* Ag2GeTe3 in Cc, No. 9, (011) surface: r²SCAN+rVV10 (remark: may be polar) specific surface energy 0.5 J m-2
* OsSi2P4 in P2_1, No. 4, (102) surface: DFT-r2SCAN specific surface energy 1.2 J m-2
* gallium monoxide in Pbca, No. 61, (021) surface: DFT-r2SCAN specific surface energy 1.3 J m-2
* RhZr2Te6 in P-3m1, No. 164, (0001) surface: DFT-r2SCAN specific surface energy 0.1 J m-2
* ZrNb2N4 in P6_3/mmc, No. 194, (0001) surface: DFT-r2SCAN specific surface energy 1.3 J m-2
* Pd4Sb in C2/m, (40-3) surface: DFT-r2SCAN specific surface energy 1.2 J m-2
* thorium pyrophosphate in P2_1, No. 4, (10-1) surface: DFT-r2SCAN specific surface energy 0.7 J m-2
* KCu3Zr2O6 in P6_3/mcm, No. 193, (11-22) surface: DFT-r2SCAN specific surface energy 0.9 J m-2
* TiNbMo in P3m1, No. 156, (01-11) surface: DFT-PBEsol specific surface energy 2.4 J m-2
* Zr12Ni13Si11 in Pm, No. 6, (10-1) surface, treated as non-magnetic: DFT-r2SCAN specific surface energy 2.0 J m-2
* TbNiIn in P-62m, No. 189, (20-21) surface, treated as non-magnetic: DFT-r2SCAN specific surface energy 1.2 J m-2
* MgCdSe2 in P-4m2, No. 115, (100) surface: r²SCAN+rVV10 specific surface energy 0.6 J m-2
* V3AuC2 in P6_3/mmc, No. 194, (0001) surface: DFT-r2SCAN specific surface energy 1.6 J m-2
* MnFe2Si3 in Cmmm, (151) surface: DFT-r2SCAN specific surface energy 1.8 J m-2
* LiNbSeS in P6_3mc, No. 186, (0001) surface: r²SCAN+rVV10 (remark: may be polar) specific surface energy 0.8 J m-2
* (C16H17ONTe)(C16H17O2N) in P1, No. 1, (101) surface: r²SCAN+D4 specific surface energy 0.1 J m-2